With r²SCAN+rVV10//rev-vdW-DF2, we obtain for the reaction Ir(MeCp)(cod)* → Ir(MeCp)* + cod* on Ir(211) precovered with 7.7 CO per nm² (1.82 nm² cell, cod: 1,5-cyclooctadiene) (remark: the same calculation in rev-vdW-DF2 missed its lab check on clean surfaces' barriers; a lower path may have been missed; DFT didn't follow the whole path) an activation energy (E$_a$) relative to the adsorbed reactant state of 1.29 eV and an E$_{TS}$ − E(gas-phase reactant) of -0.57 eV.
With LDA, we obtain for the perovskite compound NaTaO$_3$ ((111) film at 0% biaxial strain, space group Pnma, pseudocubic axes a ≤ b ≤ c) (remark: the same calculation in r2SCAN+rVV10 missed its lab check; functionals give different space groups; r2SCAN+rVV10 missed a lab check of how strain shifts anatase's soft mode; the soft mode is very sensitive to the pseudopotentials) a soft-mode frequency (E ∥ a) of 98 cm^-1, an ω$_{soft}$ (E ∥ b) of 98 cm^-1, a frequency of the c-polarised soft phonon of 107 cm^-1, a fraction of the a-axis ionic permittivity due to the soft mode of 0.69, a b-axis soft-mode contribution normalized to the b-axis ionic dielectric constant of 0.69 and a soft-mode fraction of the ionic dielectric tensor component ε$_{ion}$,cc of 0.82.
Calculations on NbAl3 (space group I4/mmm) (D022 structure, in shear on (001) along [010], other stresses relaxed) with r2SCAN yield a ΔV/V$_0$ at shear strain γ = 1.4% of 0.0 %, a ΔV/V$_0$ at shear strain γ = 3.5% of 0.1 %, a ΔV/V$_0$ at shear strain γ = 7% of 0.4 %, a ΔV/V$_0$ at shear strain γ = 10.5% of 1.0 %, a ΔV/V$_0$ at shear strain γ = 14% of 1.7 % and a ΔV/V$_0$ at shear strain γ = 17.5% of 2.6 %.
With r2SCAN, we obtain for an In atom (bonded to 7 O; to 6 O without the defect; 3.79 Å from the defect) at an O vacancy holding one H (charge -1; as H on metal; the missing O was bonded to 1 In and 2 Ga; nearest metals Ga at 1.6 Å, In at 1.7 Å, Ga at 2.1 Å, Ga at 3.2 Å and Ga at 3.8 Å) in a-InGaO (In:Ga = 1:2) (remark: such values missed their lab check, which had only other elements; a learned potential made the glass; metals trap two of the electrons, and in HSE06 such forms are almost never as stable as charge +1) a ¹¹⁵In nuclear quadrupole coupling constant (C_Q) of 233 MHz and an asymmetry parameter of the nuclear quadrupole interaction of 0.02.
Calculations on a surface O atom (bonded to 3 La, and to Mo of the adsorbate; 0.3 Å below the adsorbate-free surface's top heavy atom) beside intact adsorbed MoF6 on hydroxylated (0001) slab of hexagonal La$_2$O$_3$ (OH coverage: 10.0 nm⁻²) (adsorbed at an areal density of 0.83/nm²) with PBEsol ΔSCF on r²SCAN+rVV10 geometries (remark: its lab check passed, but had no case like this; one of several forms of this termination; the surface is metastable, as it has a lower form; a bond of the surface opens; a little less sure, as it converged slowly) yield a binding energy E$_b$ of the oxygen 1s level with respect to the vacuum level of the surface without adsorbates (calibrated to one measured line) of 535.24 eV.
With HSE06-D3(BJ)//r²SCAN+rVV10, we obtain for the reaction SiHCl2* → SiCl2* + H* (decomposition of an adsorbed fragment; the group's H moves to a surface Ge atom that is two bonds from its site, and its Si atom bonds to a surface Ge atom that is two bonds from its site) at the two atoms of one dimer (Ge-SiHCl2 and Ge-H) on Ge(001)-(2×1) with no spectator adsorbates around the reaction site (2.56 nm² slab cell) (remark: not checked against measurements; a state with two lone dangling bonds may have a lower, spin-polarized form) a reaction energy (ΔE$_{rxn}$) of 0.11 eV.
With r²SCAN+rVV10, we obtain for the reaction Cl* + H* → HCl(g) (recombinative desorption) at two top atoms that face each other across a trough (Ga-Cl and P-H) on otherwise clean GaP(110) (1.25 nm² cell) a zero-point correction to ΔE$_{rxn}$ to the separated products of -0.07 eV.
Calculations on P on Si's site next to S on C's site in 4H-SiC (space group P63mc) (in its lowest form at each charge) with HSE06 (remark: the pair may not be bound; not checked against measurements) yield a (+3/+2) thermodynamic transition level above the valence band edge of 1.30 eV, a rate of change with pressure of E$_T$ − E$_V$ for the (+3/+2) level of 7 meV/GPa and a linear pressure coefficient of E$_{CBM}$ − ε(+3/+2) of -4 meV/GPa.
With r²SCAN+rVV10, we obtain for C on S's site beside C on S's site in the same plane in free-standing monolayer 2H-WS$_2$ (remark: not checked against measurements) a formation energy when neutral (from graphite and α-S) of 7.57 eV.
With RPBE on r²SCAN geometries, we obtain for Os diffusing by the vacancy mechanism in vanadium mononitride (space group P$\bar{6}$m2) (substitutional on the N site, paired with a N vacancy, chemical potentials limited by the elemental phases or spontaneous vacancy formation, competing compounds neglected) (remark: the same calculation in r2SCAN missed its lab check; diffusion in real samples may be far faster) a diffusion activation energy at the equilibrium vacancy concentration under V-rich conditions of 2.84 eV and a diffusion activation energy at the equilibrium vacancy concentration under N-rich conditions of 4.79 eV.
Calculations on a substitutional vanadium impurity at the Ti site in rutile titania (space group P4$_2$/mnm) (charge 0, spin 1/2, about C2v symmetry, nucleus: Ti with 6 O at 1.90 to 2.01 Å, 2.92 Å from the atom with the most spin, mean of 2 alike) with r²SCAN on HSE06 geometries (remark: not checked against measurements; its structure isn't quite that of the measured centre) yield a ⁴⁷Ti QCC of -18.6 MHz.
With r²SCAN+rVV10, we obtain for an O vacancy close to the SiO$_2$/Si$_{0.25}$Ge$_{0.75}$(001) interface, with unstrained Si$_{0.25}$Ge$_{0.75}$ (5.4 Å into the amorphous SiO2 from interface 1, total charge 0, reaction: Si-Si + H2 → Si-H + H-Si) (remark: one path at one site in one model; may include a change elsewhere in the stack; not checked against measurements) an energy of the initial state with respect to the neutral site plus free H$_2$ of 0.06 eV, an apparent activation energy relative to the separated neutral site and gas-phase H$_2$ of 2.21 eV and a final-state energy, E$_{FS}$, with the bare neutral site and H$_2$ in the gas phase as the energy zero of -0.97 eV.
With DD-PBE0 on HSE06 geometries, we obtain for Au on Si's site next to interstitial vanadium (V, which isn't a vacancy) in diamond cubic Si (space group Fd-3m) (charge 0, spin 1, about C3v symmetry, nucleus: Si with 4 Si at 2.36 to 2.42 Å and 1 V at 2.74 Å, 2.74 Å from the atom with the most spin, mean of 3 alike) (remark: the isotropic part lacks core polarization) an A$_{iso}$(²⁹Si) of 3.58 MHz and an A$_{dip}$(²⁹Si) (A∥ = A$_{iso}$ + 2A_dip) of -4.53 MHz.
With HISS, we obtain for an O vacancy near the interface in Hf$_{0.5}$Zr$_{0.5}$O$_2$/SiO$_2$/Si(001) (1.1 Å into the amorphous Hf0.5Zr0.5O2 from interface 2, the first interface of SiO2 with Hf0.5Zr0.5O2, at a site bonded to 1 Hf + 2 Zr) (remark: one site in one model; not converged with the cell's size; a lower structure may be missing; the same calculation in HSE06 missed its lab check) a +2/0 CTL with respect to the VBM of Si of 1.09 eV.
Calculations on Y on Al's site next to Zr on Al's site in α-Al2O3 (space group R-3c) (charge -1, spin 1, about C1 symmetry, nucleus: Zr with 6 O at 2.09 to 2.22 Å, part of the defect and with the most spin) with PBEsol on HSE06 geometries (remark: hardly checked against measurements for such a metal; much of the isotropic part may be the PAW potential's error; the isotropic part is numerically unsure by about 3 MHz; the orbital term is left out, and may be large; the isotropic part lacks core polarization) yield an isotropic ⁹¹Zr HFCC of 48.3 MHz.
With HSE06, we obtain for Zn on Ga's site next to interstitial Li in β-Ga2O3 (space group C2/m) (in its lowest form at each charge) (remark: not checked against measurements) a lowest principal value of the force dipole tensor at defect charge q = 0 (positive when it dilates the crystal) of 3.9 eV, an intermediate eigenvalue of the elastic dipole tensor in charge state 0 (positive for lattice expansion) of 7.8 eV and a highest principal component of the elastic dipole tensor, P$_{max}$ (charge state 0, positive for expansion of the host) of 15.0 eV.